Simulation summary

With r2SCAN, we obtain for Ru migration by the interstitial mechanism in anatase TiO2 (I41/amd) (path: the lowest for long-range travel, charge +2) (remark: not checked against measurements) a lowest principal value of the saddle's elastic dipole less the ground state's orientation average (positive if it expands the crystal) of -5.3 eV, a middle principal value of the saddle's elastic dipole less the ground state's orientation average (positive if it expands the crystal) of -0.5 eV and a highest principal value of the saddle's elastic dipole less the ground state's orientation average (positive if it expands the crystal) of 8.9 eV.

With r2SCAN, we obtain for K migration by the interstitial mechanism in rhombohedral LaAlO3 (R-3c) (path: the lowest for long-range travel, charge +1) (remark: rough, as the host's stress is far from linear; a rival form or path lies close; not checked against measurements) a lowest principal value of the saddle's elastic dipole less the ground state's orientation average (positive if it expands the crystal) of -7.0 eV, a middle principal value of the saddle's elastic dipole less the ground state's orientation average (positive if it expands the crystal) of 4.9 eV and a highest principal value of the saddle's elastic dipole less the ground state's orientation average (positive if it expands the crystal) of 21.0 eV.

With PBEsol, we obtain for Ge_i migration in gallium monoarsenide (path: the lowest for long-range travel, charge 0) (remark: the same calculation in r2SCAN missed its lab check) a lowest principal value of the saddle's elastic dipole less the ground state's orientation average (positive if it expands the crystal) of -5.5 eV, a middle principal value of the saddle's elastic dipole less the ground state's orientation average (positive if it expands the crystal) of 0.3 eV and a highest principal value of the saddle's elastic dipole less the ground state's orientation average (positive if it expands the crystal) of 2.8 eV.

Calculations on Sn_i migration in aluminium arsenide (path: the lowest for long-range travel, charge +2) with PBEsol (remark: a rival form or path lies close; not checked against measurements) yield a lowest principal value of the saddle's elastic dipole less the ground state's orientation average (positive if it expands the crystal) of -8.2 eV, a middle principal value of the saddle's elastic dipole less the ground state's orientation average (positive if it expands the crystal) of -0.2 eV and a highest principal value of the saddle's elastic dipole less the ground state's orientation average (positive if it expands the crystal) of 6.8 eV.

With PBEsol, we obtain for the S–vacancy pair moving on the O sublattice in rutile germanium(IV) oxide (path: the lowest for long-range travel within one plane, charge +2) (remark: a rival form or path lies close; not checked against measurements) a lowest principal value of the saddle's elastic dipole less the ground state's orientation average (positive if it expands the crystal) of -0.8 eV, a middle principal value of the saddle's elastic dipole less the ground state's orientation average (positive if it expands the crystal) of 5.5 eV and a highest principal value of the saddle's elastic dipole less the ground state's orientation average (positive if it expands the crystal) of 7.5 eV.

With r2SCAN, we obtain for Sc migration by the vacancy mechanism in BN (F-43m) (path: the lowest for long-range travel, on B's site, paired with a vacancy of B, charge -3) (remark: not checked against measurements) a lowest principal value of the saddle's elastic dipole less the ground state's orientation average (positive if it expands the crystal) of -22.9 eV, a middle principal value of the saddle's elastic dipole less the ground state's orientation average (positive if it expands the crystal) of 1.7 eV and a highest principal value of the saddle's elastic dipole less the ground state's orientation average (positive if it expands the crystal) of 23.7 eV.

With RPBE, we obtain for the Mg–vacancy pair moving on the Ag sublattice in metallic silver (path: the lowest for long-range travel) (remark: the same calculation in PBEsol missed its lab check) a lowest principal value of the saddle's elastic dipole less the ground state's orientation average (positive if it expands the crystal) of 0.0 eV, a middle principal value of the saddle's elastic dipole less the ground state's orientation average (positive if it expands the crystal) of 0.6 eV and a highest principal value of the saddle's elastic dipole less the ground state's orientation average (positive if it expands the crystal) of 4.8 eV.

Calculations on P_i migration in cubic yttrium sesquioxide (Ia-3, No. 206) (path: the lowest for long-range travel, charge -1) with PBEsol (remark: a rival form or path lies close; not checked against measurements) yield a lowest principal value of the saddle's elastic dipole less the ground state's orientation average (positive if it expands the crystal) of -4.0 eV, a middle principal value of the saddle's elastic dipole less the ground state's orientation average (positive if it expands the crystal) of 1.4 eV and a highest principal value of the saddle's elastic dipole less the ground state's orientation average (positive if it expands the crystal) of 13.0 eV.